{"compound": "ThOTe", "space_group": "P4/nmm", "method": "HSE06 hybrid DFT", "net spin moment [μB/atom]": 0.00}
{"compound": "chalcopyrite zinc silicon diphosphide", "method": "HSE06 hybrid DFT", "net spin moment [μB/atom]": 0.00}
{"compound": "Pd5Tl3", "space_group": "Pbcm, no. 57", "method": "r2SCAN meta-GGA", "net spin moment [μB/atom]": 0.00}
{"compound": "Cu2GaAlTe4", "space_group": "I-4", "method": "r2SCAN+rVV10", "net spin moment [μB/atom]": 0.00}
{"compound": "Pr6Dy9H4O15F11", "space_group": "Cm", "method": "r2SCAN meta-GGA", "remark": "4f moments left out", "net spin moment [μB/atom]": 0.00}
{"compound": "CaGe38TcTe8Se32", "space_group": "P1, no. 1", "method": "r2SCAN meta-GGA", "remark": "the magnetic order is undecided", "net spin moment [μB/atom]": 0.01}
{"compound": "Mn3SnSb", "space_group": "C2/m, no. 12", "method": "r2SCAN meta-GGA", "net spin moment [μB/atom]": 0.00}
{"compound": "alpha-titanium", "method": "r2SCAN meta-GGA", "net spin moment [μB/atom]": 0.00}